DFT results

With CCSD(T)//ωB97X-D3(BJ), we obtain for the gas-phase ion-pair dissociation e⁻ + NbCl₅ → NbCl₄⁺ + Cl⁻ + e⁻ (remark: not checked against measurements) a thermochemical threshold Eth(0 K) of 7.10 eV.
Calculations on an O vacancy holding one H in amorphous In-Ga-Zn oxide (In:Ga:Zn = 3:1:1) with DD-PBE0 (remark: a learned potential made the glass; not checked against measurements) yield a standard deviation over sites of the reaction energy per H for filling the vacancy from H₂ gas, charge state 0 empty and +1 filled, Fermi level at the CBM of 0.43 eV and a standard deviation over sites of the reaction energy per H for filling the vacancy from H₂ gas, charge state +2 empty and +1 filled, Fermi level at the CBM of 0.43 eV.
Calculations on the 8-formula-unit anatase TiO₂ supercell with 1 Sn substituted for Ti ((101) film at +2% biaxial strain, space group Cm, the ideal anatase cell's axes) with PBEsol on r2SCAN+rVV10 geometries (remark: not checked against measurements) yield a site-averaged aa component of the Ti Born effective charge tensor of 6.49 e, a ⟨Z*bb⟩ of Ti of 6.10 e, a mean cc component of the Born effective charge tensor of Ti of 5.49 e, a site-averaged aa component of the Sn Born effective charge tensor of 4.74 e, a ⟨Z*bb⟩ of Sn of 4.74 e and a mean cc component of the Born effective charge tensor of Sn of 4.80 e.
Calculations on an H atom (neighbours Zn at 1.75 Å (which has 2 O), In at 1.81 Å (4 O); nearest O at 2.74 and 2.81 Å) at an O vacancy holding one H (charge -1; as H on metal; the missing O was bonded to 1 In and 2 Zn; nearest metals Zn at 1.9 Å, In at 2.4 Å, Zn at 2.8 Å, Ga at 3.2 Å and Ga at 3.4 Å) in InGaZnO₄ (amorphous, low density, 5.24 g/cm³) with HSE06 on r2SCAN geometries (remark: such values missed their lab check, which had only other elements; a learned potential made the glass; metals trap two of the electrons, and in HSE06 such forms are almost never as stable as charge +1; the sign means little, as η is near 1) yield a ²H quadrupolar coupling constant (C_Q) of 0.041 MHz and an EFG asymmetry parameter η of 0.96.
With r2SCAN ΔSCF, we obtain for a Zn atom (neighbours O at 1.87, 1.93, 2.07 and 2.10 Å; nearest metal In at 3.02 Å) in amorphous In-Ga-Zn oxide (In:Ga:Zn = 2:1:1) (defect-free, quenched sample 5) (remark: not checked against measurements; a learned potential made the glass) a core-electron binding energy shift ΔCEBE of Zn 2p from the Zn mean in the defect-free film of 0.05 eV.
With DFT-PBEsol, we obtain for Al₀.₇₅Sc₀.₂₅N (wurtzite), Zr content 12.5% of cation sites, compensating cation vacancies 4.17% of cation sites (stress-free, one quasi-random Al28Sc12Zr6N48 cell, lowest unconstrained path found for polarization reversal in 48 formula units) (remark: not checked against measurements) a barrier height for polarization switching of 28.9 meV per formula unit.
Calculations on tetragonal platinum silicide Pt₂Si (I4/mmm) (in tension along [110], other stresses relaxed) with DFT-PBEsol (remark: the same calculation in r2SCAN missed its lab check) yield an ideal strength in tension (first peak of the true stress vs. strain curve) of 5.88 GPa.
Calculations on *HCOOH → *COOH + *H on CH₂CHCH₂*-precovered Rh(111), 3.0 CH₂CHCH₂* nm⁻² (1.01 nm² cell) with harmonic transition-state theory on RPBE//rev-vdW-DF2 (remark: any barrier to entering the layer is left out) yield a base-10 logarithm of the reaction probability per incident gas molecule at 300 °C, if not blocked by the layer of -11.7.
Calculations on the reaction Si-OH + H2O → Si-OH + H2O of one molecule with one Si-OH bond in amorphous SiO₂ (OH/Si = 1/6, modeled as Si₃₆O₇₅H₆) (at one 1.61 Å bond picked as typical, with the attacked Si bonded to 4 O, and the leaving O to 1 H and 1 Si at an angle of 127° to the bond) with r2SCAN on r2SCAN+rVV10 geometries (remark: barely checked against measurements; the glass is a bond-switching model; probably about 0.2 eV too low, to judge by coupled cluster on molecules) yield an E(TS) − E(free molecule) − E(empty glass) of 1.13 eV and an E_act with respect to the molecule's most favorable state next to the bond of 1.50 eV.
Calculations on orthorhombic nickel tin phosphide Ni₂SnP (Pnma) (r2SCAN structure, axes b < c < a) with PBEsol + Boltzmann transport with a constant mean free path (remark: the same calculation in r2SCAN missed its lab check; so anisotropic that a polycrystal's value can lie far from the mean) yield an apparent charge-carrier density from the modulus of the mean Hall constant at 295 K of 5.31 ×10²² cm⁻³ and a Hall mobility μH at 295 K per nanometer of mean free path of 0.776 cm²/(V s).
With scalar-relativistic Hartree-Fock, we obtain for an isolated O⁰–La⁰ atom pair (lowest electronic state found, spin-unrestricted) (remark: the basis may hold a barely bound electron too tightly; unlike r2SCAN's) a net unpaired electron count at an internuclear distance of 0.35 Å of 3.
With ωB97X-D3(BJ), we obtain for gaseous OsO2(NH2O)(OH) a molecular dipole moment of 3.96 D.
With r2SCAN (VASP), we obtain for He interstitial at the (111) intrinsic stacking fault in cubic C (Fd3̄m) (charge 0) a Bader charge of He at the lowest-energy site in the fault of -0.1 e, a minimum He–C separation for the most stable site within the fault of 1.699 Å, a Bader charge of He far from the fault of -0.1 e, a shortest He–C bond length far from the fault of 1.599 Å and a relaxation volume at a bulk-like site far from the fault plane of 4.2 Å3.
With RPBE//rev-vdW-DF2, we obtain for the elementary step AlH(CH₃)Cl* → Al(CH₃)Cl* + H* at the Al/Sc-terminated (111) surface of Al₃Sc an activation energy (Ea) relative to the adsorbed reactant state of 0.02 eV and an energy of the activated complex relative to the reactant in the gas phase of -1.00 eV.
Calculations on the hydrogen-hydrogen pair (Hᵢ–Hᵢ) in rhombohedral perovskite LaAlO₃ (in its lowest form at each charge) with DD-r2SCAN (remark: rough, as the host's stress is far from linear; not checked against measurements) yield a relaxation volume (charge state +2, electron reservoir at the VBM) of 7.8 Å3, a relaxation volume of the defect with charge +2, electron chemical potential at the CBM of 5.2 Å3, a biaxial strain coefficient of the formation energy ((001) plane, tensile strain positive) in charge state +2, Fermi energy at the valence-band maximum of -152 meV/%, a lowest slope of formation energy vs. tensile strain among defect orientations, uniaxial stress along [100], charge +2, Fermi level at the valence band maximum of -106 meV/% and a max. dE_f/dε over orientations (uniaxial stress ∥ [100], tensile ε > 0, q = +2, EF = E_VBM) of 86 meV/%.
With binary-encounter-Bethe (BEB) theory on Hartree-Fock orbitals with an ωB97M-V threshold, we obtain for gaseous WO2F2 (name: difluorodioxotungsten) (remark: not checked against measurements; Hartree-Fock's electronic state may differ from DFT's) a total cross section for ionization by electron impact at 200 eV of 6.96 Å², a total cross section for ionization by electron impact at 500 eV of 4.58 Å² and a total cross section for ionization by electron impact at 1000 eV of 2.91 Å².
Calculations on O-precovered Mo(110) (11.4 O per nm²) with adsorbed Mo(CO)₃ (1.75 nm² cell) with optB88-vdW//rev-vdW-DF2 (remark: the same calculation in rev-vdW-DF2 missed its lab check on clean surfaces; the layer rearranges into a higher form than its reference, and a lower one may exist; the layer has a lower arrangement that the search missed; the clean surface's cell may differ in width) yield a ΔΔE_ads vs. clean surface (positive = weaker binding) of 2.67 eV.
Calculations on orthorhombic K-Hg compound KHg₂ (Imma) (r2SCAN structure, axes a < b < c) with DFT-r2SCAN yield a Sharvin conductance per unit area through the (111) plane of 0.416 ×10¹⁵ S/m².
With ωB97M-V//ωB97X-D3(BJ), we obtain for the electron-attachment-induced cleavage of vapor-phase CCl₂Br into neutral CClBr and the atomic chlorine anion (remark: not checked against measurements) a thermochemical threshold Eth(0 K) of -0.68 eV.
Calculations on the gas-phase dissociative ionization e⁻ + GeCl3(StBu) → GeCl2(StBu) + Cl⁺ + 2 e⁻ with ωB97M-V//ωB97X-D3(BJ) (remark: not checked against measurements) yield a thermochemical threshold Eth(0 K) of 16.77 eV.
Calculations on iron in an interstitial position in cubic SrTiO₃ (Pm3̄m) with DD-RSH-CAM (remark: this charge state isn't settled) yield a nearest-neighbour Fe–O distance, charge state +4 of 1.80 Å, a nearest-neighbour Fe–O distance, charge state +3 of 1.80 Å, a nearest-neighbour Fe–O distance, charge state +2 of 1.94 Å, a nearest-neighbour Fe–O distance, charge state +1 of 1.94 Å and a nearest-neighbour Fe–O distance, charge state 0 of 1.96 Å.
Calculations on Ag on Zn's site next to a vacancy of O in wurtzite ZnO (P63mc) (charge -1, atom: Zn with 3 O at 2.00 to 2.02 Å and 1 Ag at 2.55 Å, 1.8 Å from the defect) with DFT-r2SCAN yield a ground-state Bader charge of Zn of 1.00 e and a Zn Bader charge variation ΔQ with respect to the perfect lattice of -0.27 e.
With scalar-relativistic LDA, we obtain for an isolated Li⁰–Al⁰ atom pair (lowest electronic state found, relative to the separate atoms) (remark: not checked against measurements) an interaction energy at a separation of 0.6 Å of 87.36 eV, an interaction energy at a separation of 0.7 Å of 52.99 eV, an interaction energy at a separation of 0.8 Å of 33.45 eV, an interaction energy at a separation of 0.9 Å of 22.08 eV, an interaction energy at a separation of 1 Å of 15.22 eV and an interaction energy at a separation of 1.1 Å of 10.85 eV.
Calculations on carbon at the oxygen position in monoclinic hafnium zirconium oxide HfZrO₄ (Pc) (polar orthorhombic phase, Hf and Zr in alternate (001) planes, charge -2, on the O site with 2 Hf at 2.12 to 2.24 Å and 2 Zr at 2.15 to 2.26 Å) with DFT-r2SCAN yield a mean Bader charge per atom for 2 Hf atoms lying 2.1 Å from the defect center of 2.52 e, a mean Bader charge per atom for 2 Zr atoms lying 2.1 Å from the defect center of 2.48 e, a mean Bader charge per atom for 3 O atoms lying 2.6 Å from the defect center of -1.33 e, a Bader effective charge of an individual O atom at a distance of 2.7 Å from the defect center of -1.34 e, a Bader effective charge of an individual O atom at a distance of 2.8 Å from the defect center of -1.33 e and a mean Bader charge per atom for 2 O atoms lying 2.9 Å from the defect center of -1.32 e.